DFT results

SrBaGeO4 (space group Pnma) by DFT-r2SCAN → formation energy -2.74 eV per atom
LiBH4 (space group F-43m) by r²SCAN+D4 → formation energy -0.32 eV per atom; vs experimental value: LiBH4 (Pnma): formation enthalpy = -45.6 kcal/mol (298 K)
Ca4Ni2CuC5 (space group C2/m) by DFT-r2SCAN → formation energy -0.23 eV per atom
ZrMgF6 (space group R-3) by r²SCAN+rVV10 → formation energy -3.99 eV per atom
YCuBi2 (space group P4/nmm) by DFT-r2SCAN → formation energy -0.47 eV per atom
Ni3Li2Ge (space group R-3m) by DFT-r2SCAN → formation energy -0.22 eV per atom
U2BN (space group R-3m) by DFT-r2SCAN → formation energy -0.76 eV per atom
TiU2O6 (space group P2/c) by DFT-r2SCAN → formation energy -3.54 eV per atom
LaAuSn (space group F-43m) by DFT-PBE → formation energy -0.87 eV per atom
WLaSrCsO6 (space group F-43m) by DFT-r2SCAN → formation energy -2.80 eV per atom
Cr2C3N6 (space group C2/m) by DFT-r2SCAN → formation energy -0.24 eV per atom
NaLiCO3 (space group P1) by DFT-r2SCAN → formation energy -1.95 eV per atom
Ca3IrN3 (space group Cmcm) by DFT-PBE → formation energy -0.67 eV per atom
BeSm3Ca (space group Pm-3m) by DFT-r2SCAN → formation energy 0.27 eV per atom
In4Au2Mg3 (space group I4/mmm) by DFT-PBE → formation energy -0.29 eV per atom
half-Heusler MgLiSb by DFT-r2SCAN → formation energy -0.49 eV per atom
NiVBaAs2 (space group P4/nmm) by DFT-r2SCAN → formation energy -0.81 eV per atom
Ir3OsNi2Hf2 (space group Cmmm) by DFT-r2SCAN → formation energy -0.59 eV per atom
V2O2(OH)3 (space group Cm) by r²SCAN+U+rVV10 → formation energy -1.87 eV per atom
GeTa2Te4 (space group C2/c) by DFT-r2SCAN → formation energy -0.43 eV per atom
Ti2La2SrO7 (space group I4/mmm) by DFT-PBE → formation energy -3.14 eV per atom
CoCsCl3 (space group P63/mmc) by DFT-PBE → formation energy -1.23 eV per atom
Zn2ICl (space group P3m1) by r²SCAN+rVV10 → formation energy -0.62 eV per atom
SnGeTe2 (space group Cm) by r²SCAN+rVV10 → formation energy -0.15 eV per atom